Zn6SeTe5 (space group P3m1) by r2SCAN meta-GGA → crystal density 5.560 g/cm3, ⟨d$_{NN}$⟩ 2.597 Å, lattice parameter a 4.265 Å, c 21.04 Å, mean distance d$_{avg}$ of the 4 nearest atoms from the Zn site 2.618 Å
CaPtH2 (space group R-3m) by HSE06 hybrid DFT (remark: doubtful: two programs disagree under PBEsol) → crystal density 6.761 g/cm3
monoclinic CsRb$_2$InCl$_4$ (space group P2/m) by r2SCAN meta-GGA → crystal density 3.148 g/cm3, ⟨d$_{NN}$⟩ 3.291 Å, lattice parameter a 8.132 Å, unit-cell edge length b 4.712 Å, c 8.180 Å, lattice angle β of the conventional cell 109.4 degrees
hexagonal Na$_2$HfF$_6$ (space group P-62m) by r2SCAN meta-GGA → crystal density 5.632 g/cm3, ⟨d$_{NN}$⟩ 2.156 Å, lattice parameter a 5.817 Å, c 3.405 Å, mean distance d$_{avg}$ of the 9 nearest atoms from the Hf site 2.158 Å